Simulation summary

Hf2ON2 (#139) by DFT-r2SCAN => position of the strongest Raman peak 670 1/cm, area fraction of the most intense Raman line in per cent 41, absolute Raman scattering efficiency of the strongest line 270 ×10⁻⁹ per cm per sr, spectrally integrated Raman efficiency (all bands) 660 ×10⁻⁹ per cm per sr, isotropic average of the electronic dielectric tensor 4.94
SrTiV2O8 (#12), n-type carriers by HSE06+SOC => thermopower at 600 K for a doping level of 1e+18 cm⁻³ -635 μV K⁻¹, thermopower at 600 K for a doping level of 1e+19 cm⁻³ -437 μV K⁻¹, thermopower at 600 K for a doping level of 1e+20 cm⁻³ -242 μV K⁻¹, thermopower at 600 K for a doping level of 1e+21 cm⁻³ -68 μV K⁻¹
WMo2Te2Se4 (#156) by HSE06+SOC => thermopower of the undoped material at 600 K assuming DOS-proportional scattering -547 μV K⁻¹, thermopower of the undoped material at 900 K assuming DOS-proportional scattering -353 μV K⁻¹
B3 beryllium telluride, n-type carriers by HSE06+SOC => thermopower at 900 K for a doping level of 1e+18 cm⁻³ -640 μV K⁻¹, thermopower at 900 K for a doping level of 1e+19 cm⁻³ -442 μV K⁻¹, thermopower at 900 K for a doping level of 1e+20 cm⁻³ -250 μV K⁻¹, thermopower at 900 K for a doping level of 1e+21 cm⁻³ -100 μV K⁻¹
BaAl2TeO6 (#15), T/K = 300 by DFT-r2SCAN => phononic part of the thermal conductivity 3.7 W/m·K, monoisotopic lattice thermal conductivity 3.7 W/m·K, κL at 100 nm grain size 2.8 W/m·K, phonon thermal diffusivity Dph 1.8 mm²/s, ρc_v 2.05 MJ/(m³ K), heat-capacity-weighted anharmonic linewidth-to-frequency ratio in percent 2.0
Zr6O11 (#25) by DFT-r2SCAN => nearest-neighbour bond length d(Zr–O) 2.04 angstrom
neodymium orthoborate (#2), T/K = 300 by DFT-r2SCAN => lattice thermal conductivity along the a axis within a single 100 nm grain 2.4 W/m·K, intragranular κ_lat along the b axis (grain size 100 nm) 2.2 W/m·K, lattice thermal conductivity κL of an individual 100 nm crystallite along the c axis 2.4 W/m·K
Si2Se (#63) by r²SCAN+rVV10 => root-mean-square displacement of Si along one axis at 298 K 0.099 angstrom, root-mean-square displacement of Se along one axis at 298 K 0.115 angstrom